Simulation summary

formula & case & functional & shortest bond length from Cu to the ligand's ring N [Å] & longest bond length from Cu to the ligand's ring N [Å] & shortest bond length from Cu to water [Å] & longest bond length from Cu to water [Å] \\
\hline
[Cu(C₃H₄N₂)₂(H₂O)₄]2+ cation in aqueous media & octahedral, doublet, ligand bound by 2 ring N, protonated at ring N ×2; ligand, in any protonation state: pyrazole & B3LYP-D4/C-PCM with no outer waters & 1.989 & 1.996 & 2.051 & 2.450 \\